First-principles data

We ran MPB, on r²SCAN with the gap of HSE06 on NbNS (space group No. 166) and found that its least pitch of two waveguides at 1550 nm is 904 nm.

We ran PBE0 on Cs2Rb3KTa2O8 (space group No. 146) and found that its static dielectric constant is 9.2.